First-principles data

[DFT-r2SCAN] LaAgHg in P-6m2: formation energy from the elements = -0.47 eV/atom
[DFT-r2SCAN] MgPdAg in #8: (ρλ)_max (worst transport axis) = 20.1 ×10⁻¹⁶ Ω m²
[r2SCAN+rVV10] CsCmTe₄ in #125: electron effective mass mn* (density of states) = 1.5 m0, effective density of states in the conduction band at 300 K = 4.7e+19 per cm³, gap to the next-higher conduction band in the same spin channel = 0.00 eV, effective mass of holes = 0.55 m0, hole DOS effective mass = 1.3 m0, effective density of states in the valence band at 300 K = 3.5e+19 per cm³
[DFT-r2SCAN] TaPt8 in I4/mmm: small-sphere absorption in water over the 400–700 nm range = 10 μm²/μm³, small-sphere absorption in water over the 700–1350 nm range = 3.6 μm²/μm³
[r2SCAN+rVV10] PtTe2 in P-3m1: real relative permittivity (n² − k²) at 633 nm = -2.2, ε″(633 nm) = 29
[r2SCAN shifted to the HSE06 gap] Sr₃CaNb₂O₉ in #14: direct absorption edge (α = 1 μm⁻¹) = 4.88 eV, theoretical energy difference ΔE (absorption onset minus band gap) = 0.15 eV, direct absorption edge (α = 10 μm⁻¹) = 5.12 eV, optical absorption coefficient for vertical transitions at a wavelength of 589 nm = 0.00 per μm, maximum theoretical PV efficiency for a 0.5-micrometer-thick absorber (direct absorption only) = 0.0 %
[r2SCAN+rVV10] Rb4I3Br in Cmmm: theoretical electronic band gap = 4.35 eV
[r2SCAN shifted to the HSE06 gap] MgGeWO6 in P-31c: direct absorption edge (α = 1 μm⁻¹) = 4.21 eV, theoretical energy difference ΔE (absorption onset minus band gap) = 0.29 eV, direct absorption edge (α = 10 μm⁻¹) = 4.41 eV, optical absorption coefficient for vertical transitions at a wavelength of 589 nm = 0.00 per μm, maximum theoretical PV efficiency for a 0.5-micrometer-thick absorber (direct absorption only) = 0.0 %